Computed values

YGeSe (space group P4/nmm, No. 129) was studied in r2SCAN, where its nearest neighbours (Ge–Ge) equals 2.73 Å and its nearest neighbours (Y–Se) equals 2.86 Å.

Within r2SCAN, Ca2Pt4ZnSn3 (space group P-4m2, No. 115) is found to have a nearest neighbours (Pt–Sn) of 2.60 Å, a nearest neighbours (Pt–Zn) of 2.64 Å and a nearest neighbours (Ca–Pt) of 3.32 Å.